Computed values

Q: What does r²SCAN give for K2TaWO6 (Fm-3m)?
A: The magnetic moment is 0.00 Bohr magnetons per atom.